Computed values

ZnZrN (space group Pbcm)
functional: DFT (r2SCAN)
formation energy: -1.3 eV/atom

HfTa2N4H2 (space group R-3m)
functional: DFT (PBEsol)
formation energy: -1.2 eV/atom

Th-Zr-Ni compound ThZr5Ni2 (space group Amm2)
functional: DFT (PBEsol)
magnetic moment: 0.0 μB/atom

AuAlWO6 (gold aluminum tungsten oxide) (space group P-1)
functional: DFT (r2SCAN)
density: 7.81 g/cm³
energy above competing phases: 74 meV/atom
cohesive energy: 5.47 eV/atom

CaPtH6 (calcium platinum hydride) (space group R-3m)
functional: DFT (r2SCAN)
formation energy: -0.5 eV/atom

CaZnSnN2 (calcium zinc tin nitride) (space group P2_1/c)
functional: DFT (r2SCAN)
formation energy: -0.6 eV/atom

Hf3WN6 (space group Pna21)
functional: DFT (r2SCAN)
density: 10.23 g/cm³
energy above competing phases: 98 meV/atom
cohesive energy: 6.96 eV/atom

Mn2AlC (manganese aluminum carbide) (space group P6_3/mmc)
functional: DFT (PBEsol)
bulk modulus: 178 GPa

Ba-Sn compound BaSn2 (space group P-3m1), element: Sn
functional: DFT (r2SCAN)
range of the isomer shifts of ¹¹⁹Sn's sites: 0.00 mm/s
quadrupole splitting of ¹¹⁹Sn: 0.73 mm/s

Fe-Rh-Be-Al compound FeRh7Be4Al4 (space group P-43m)
functional: DFT (r2SCAN)
density: 7.97 g/cm³
energy above competing phases: 80 meV/atom
cohesive energy: 5.32 eV/atom
states at Fermi level: 0.31 per eV per atom

Y2Ni2S5 (space group P4/mmm)
functional: r2SCAN+rVV10
density: 4.01 g/cm³
energy above competing phases: 285 meV/atom
cohesive energy: 5.05 eV/atom
states at Fermi level: 0.46 per eV per atom

K2RhO3 (potassium rhodium oxide) (space group Immm)
functional: hybrid DFT (HSE06)
calculated band gap: 0.0 eV